Computed values

According to DFT (r2SCAN), N4 Sc3 Ta1 (space group Cmmm, #65) has an energy of formation of -2.00 eV per atom. At the hybrid DFT (HSE06) level, Ba23YBiTh7S56 (space group Cm) shows a calculated band gap of 2.49 eV. At the DFT (r2SCAN) level, Cs2 Ir5 O10 (space group Amm2, #38) shows an energy of formation of -0.94 eV per atom. According to r2SCAN+rVV10, a (100) slab of Bi7 Gd1 In8 S24 (space group Cm, #8) has a surface energy of 0.41 J/m². According to TASK, DyOF (space group P4/nmm) (remark: 4f levels left out) has a calculated excess of the least direct gap over the band gap in TASK of 0.24 eV. At the RPBE level, a (11-20) slab of Pb4 Pd1 Pt3 (space group P-3m1, #164) (slab: large) shows an adsorption energy of H by RPBE of -0.28 eV, an adsorption energy of S by RPBE of -0.48 eV and an adsorption energy of H less that of S by RPBE of 0.20 eV. At the r2SCAN+rVV10 level, In2 Li1 Pd1 (space group Fm-3m, #225) shows a density of 8.23 g/cm³, an energy above competing phases of 2 meV/atom, a cohesive energy of 3.36 eV/atom and a states at Fermi level of 0.23 per eV per atom. At the G0W0@r2SCAN (with r2SCAN's spin-orbit coupling added) level, I4 Sc1 (space group P-1, #2) shows a calculated least direct gap by G0W0 with spin-orbit coupling of 2.72 eV and a calculated excess of the least direct gap over the band gap by G0W0 with spin-orbit coupling of 0.05 eV. At the the study of doping limits (r2SCAN+rVV10, against HSE06's band edges) level, Sb16Se21S3 (space group P-1) shows a n-type doping limit below the conduction-band bottom of 0.34 eV and a p-type doping limit above the valence-band top of 0.10 eV. According to DFT (r2SCAN), Ba1 O6 Te1 Zr1 (space group P312, #149) has an energy of formation of -2.55 eV per atom. According to r2SCAN+rVV10, Cl2 Hg3 Te2 (space group I2_13, #199) has a shear modulus of 9 GPa and a Young's modulus of 24 GPa. According to HSE06 with spin-orbit coupling, Ba1 Hf2 Pb2 S7 (space group Cmc2_1, #36) has a calculated band gap of 1.89 eV. According to r2SCAN+U, a (10-11) slab of Ba1 Mn1 O8 S2 (space group P321, #150) has a surface energy of 0.53 J/m². According to hybrid DFT (HSE06), Be1 N2 Sn1 (space group Pna2_1, #33) has a calculated band gap of 2.57 eV. At the hybrid DFT (HSE06) level, Na1 O6 Si1 Sr1 Ta1 (space group F-43m, #216) shows a calculated least direct gap of 4.88 eV. At the DFT (r2SCAN) level, La5 O12 Ta2 (space group C2/m, #12) shows an energy of formation of -3.56 eV per atom. At the DFT-PBEsol level, Sc3GeS2 (space group P6322) shows a bulk modulus of 95 GPa. At the DFT (r2SCAN) level, C in an interstitial position in As4 Ge3 Nb6 Ni16 (space group R-3m, #166) shows a volume that one added C atom takes up of 0.9 Å³. According to DFT (r2SCAN), Al34 H6 N36 (space group Cm, #8) has a density of 3.13 g/cm³, an energy above competing phases of 22 meV/atom and a cohesive energy of 5.53 eV/atom. At the hybrid DFT (HSE06) level, Be1 Mg1 Te4 Zn2 (space group I-42m, #121) shows a calculated least direct gap of 2.74 eV. At the DFT (r2SCAN) level, Cd2 Ga1 Ge2 Li5 O10 (space group P2_1, #4) shows a net moment of 0.00 μB per atom. At the DFT (r2SCAN) level, the (0001) surface of NaLuPt6Ag2B2 (space group P6/mmm) (slab: large) shows an adsorption energy of H by r2SCAN of -0.39 eV, an adsorption energy of S by r2SCAN of -1.27 eV and an adsorption energy of H less that of S by r2SCAN of 0.88 eV. According to r2SCAN+rVV10, F2 O4 S1 Sn1 (space group P2_1/c, #14) has a bulk modulus of 51 GPa. According to r2SCANh, Ag15ZnSiP15N32 (space group I-4) has an energy of formation of -0.23 eV per atom. At the DFT (r2SCAN) level, HfFeAl (space group Imma) shows a shear modulus of 95 GPa and a Young's modulus of 232 GPa. According to r2SCAN+rVV10, a (010) slab of Cd2 Li6 Se12 Si3 Zn1 (space group Pc, #7) has a semilocal electron affinity of 3.20 eV and a semilocal ionisation energy of 6.24 eV. According to r2SCAN+rVV10, Be1 Ni1 O3 (space group C2/m, #12) has an energy of formation of -1.68 eV per atom. According to DFT (r2SCAN), a (102) slab of chalcopyrite BeSnP2 has a surface energy of 1.04 J/m². At the DFT (r2SCAN) level, a (10-14) slab of Cd1 Ga4 Pt4 Si3 (space group R3m, #160) shows a surface energy of 1.00 J/m². According to HSEsol, Ba8 K8 Nb8 Po1 S31 (space group Pm, #6) has a volume of 28.4 Å³ per atom. At the DFT (r2SCAN) level, Sr15LaCr15TaO64 (space group P-4) shows a volume of 13.9 Å³ per atom. According to r2SCAN+rVV10, TaNi2TeSe (space group Pnma) has a density of 9.08 g/cm³, an energy above competing phases of -7 meV/atom, a cohesive energy of 5.18 eV/atom and a states at Fermi level of 0.52 per eV per atom.